First-principles data

freestanding (110)-oriented cubic fluorite CeO2 (Fm-3m) film 8 cation layers thick, with 2 HCl taken up on each face per 42 Å² cell | r²SCAN+rVV10 (remark: not checked against measurements; sensitive to the arrangement of H) | mean bond length of Cl bound to 1 cation (at the face with the lower vacuum level) 2.68 Å | mean Bader charge of Cl bound to 1 cation (at the face with the lower vacuum level) -0.66 e | mean bond length of chlorine with 3 cation neighbours on the face of lower vacuum level E_vac 2.93 Å | average Bader charge of Cl bonded to 3 cations at the surface with the lower vacuum level -0.67 e | mean bond length of oxygen with 3 cation neighbours on the face of lower vacuum level E_vac 2.25 Å | average Bader charge of O bonded to 3 cations at the surface with the lower vacuum level -1.12 e